Calculated properties

formula	space group	case	method	remark	result
hafnium zirconium copper nitride Hf$_{2}$ZrCuN	P4/mmm, no. 123	lattice fixed to that of Hf$_{2}$ZrAgN	DFT (r2SCAN)	-	D(E) averaged from about 0.2 eV below to about 0.2 eV above E$_{F}$ 0.430 states/eV per atom; orientationally averaged unscreened plasma frequency 4.020 eV; ab-plane unscreened plasma frequency 3.931 eV; intraband plasma frequency ω$_{p}$ (E ∥ c) 4.192 eV; orientationally averaged ρλ figure of merit 15.62 10⁻¹⁶ Ω m²; ρ$_{0λ}$ within the basal plane 16.09 10⁻¹⁶ Ω m²
Ir-Pt-Cu compound IrPt$_{2}$Cu	Pmmm, no. 47	-	hybrid DFT (HSE06)	-	D(E) averaged from about 0.2 eV below to about 0.2 eV above E$_{F}$ 0.714 states/eV per atom; average Fermi velocity 3.757 10⁵ m/s
K$_{2}$CsPO$_{4}$	I$\bar{4}$2m, no. 121	under 5 GPa pressure	DD-RSH-CAM	-	calculated VBM–CBM gap 8.78 eV
Ga$_{3}$BP$_{4}$	Pmm2, no. 25	-	BEEF-vdW	-	calculated minimum vertical band gap 1.085 eV
Ca$_{5}$Sr$_{3}$N$_{4}$Se	Cm, no. 8	-	DFT (r2SCAN)	-	atomic volume 24.4 Å3/atom
Sn$_{5}$GeSi$_{3}$C	Cm, no. 8	(001) in-plane biaxial strain of -3%	PET-OMat-S (machine-learned potential)	-	strain-induced change in total energy 15.26 meV per atom; avg. in-plane stress (+ = tension) -3.305 GPa
potassium lanthanum selenide KLaSe$_{2}$	R$\bar{3}$m, no. 166	lattice fixed to that of RbLaSe$_{2}$	DFT (LDA)	-	calculated minimum vertical band gap 2.486 eV
yttrium indium nitride Y$_{2}$InN	C2/m, no. 12	-	PBEsol+SOC	-	D(E) averaged from about 0.4 eV below to about 0.4 eV above E$_{F}$ 0.583 states/eV per atom
Nb-Fe-Ir-Ni compound NbFeIrNi	P2/m, no. 10	-	DFT (r2SCAN)	-	atomic volume 13.4 Å3/atom
InGaAlBN4	I-4	-	PET-MAD-S 1.6 (machine-learned potential)	-	formation energy from the elements -0.67 eV per atom
GdGaAl3	I4mm	-	LDA+U	-	total magnetic moment per atom 1.43 Bohr magnetons per atom
BAl$_{3}$P$_{3}$Sb	Amm2, no. 38	-	SOGGA	without LO-TO splitting	highest phonon wavenumber at q = 0 (without LO–TO splitting) 620 cm⁻¹
In$_{3}$BAl$_{2}$Sb$_{6}$	Pmm2, no. 25	-	DFT (r2SCAN)	-	Voigt–Reuss–Hill shear modulus 28.66 GPa; isotropic Young's modulus in the Voigt–Reuss–Hill (VRH) scheme 72.70 GPa; ν (Hill average) 0.268; empirically predicted hardness H$_{V}$ 4.328 GPa; longitudinal wave velocity of the polycrystalline aggregate 4.152 km/s; polycrystalline shear wave velocity 2.336 km/s
SnLi$_{2}$GeS$_{4}$	I$\bar{4}$2m, no. 121	-	DFT (PBEsol)	-	electron band mass 0.28 m_0
Cs2TeI6	Fm-3m	-	DFT (PBEsol)	without LO-TO splitting	highest phonon wavenumber at q = 0 (without LO–TO splitting) 162 cm⁻¹
Sr$_{3}$Ca$_{3}$As$_{4}$P$_{2}$	P$\bar{6}$2m, no. 189	-	DFT (PBEsol)	-	atomic volume 26.8 Å3/atom